Simulation summary

At the r2SCAN with HSE06 band edges level, a silicon dopant on an aluminum site (Si_{Al}) in barium aluminum niobate (Ba2AlNbO6) (space group Fm-3m, cubic) (remark: further charges may be stable) shows a (0/+1) donor level below the conduction band of 0.56 eV.

According to r2SCAN with HSE06 band edges, La on Ga's site in La3GaO6 (space group Cmc21) has a (−4/−2) transition level below the conduction band of 0.79 eV.

According to HSE06 hybrid DFT, interstitial Bi in Bi2O2(SO4) (space group C2/c) has a (−1/+1) transition level below the conduction band of 1.02 eV.

At the r2SCAN with HSE06 band edges level, interstitial N in CaMg2N2 (space group P-3m1) shows a (−3/−1) transition level below the conduction band of 0.12 eV.

At the r2SCAN with HSE06 band edges level, a molybdenum dopant on a vanadium site (Mo_{V}) in magnesium pyrovanadate (Mg2V2O7) (space group P-1, triclinic) (site 2i at 0.46 0.15 0.36) (remark: further charges may be stable) shows a (0/+1) donor level below the conduction band of 1.05 eV.

At the r2SCAN with HSE06 band edges level, Fe on Sn's site in In2SnO5 (space group Cmcm) (remark: further charges may be stable) shows a (−1/0) acceptor level below the conduction band of 0.69 eV.

At the r2SCAN+rVV10 with HSE06 band edges level, a barium dopant on a rubidium site (Ba_{Rb}) in Rb2K2OI2 (space group I4/mmm, tetragonal) (remark: further charges may be stable) shows a (0/+1) donor level below the conduction band of 0.35 eV.

According to r2SCAN with HSE06 band edges, a missing oxygen atom (v_{O}) in Ba2GaNbO6 (space group Fm-3m, cubic) has a (−1/0) acceptor level below the conduction band of 0.52 eV.

According to r2SCAN with HSE06 band edges, magnesium on the barium site (Mg_{Ba}) in tetragonal barium magnesium disilicate has a (−1/0) acceptor level below the conduction band of 0.29 eV.

At the r2SCAN with HSE06 band edges level, Co on Zn's site in BaZnAsF (space group P4/nmm) shows a (−1/0) acceptor level below the conduction band of 0.05 eV.

At the r2SCAN with HSE06 band edges level, barium on the silver site (Ba_{Ag}) in BaAgP3O9 (space group P2_12_12_1, orthorhombic) shows a (−1/+1) transition level below the conduction band of 1.71 eV.

According to r2SCAN with HSE06 band edges, interstitial F in ThNF (space group R-3m) has a (−1/0) acceptor level below the conduction band of 3.24 eV.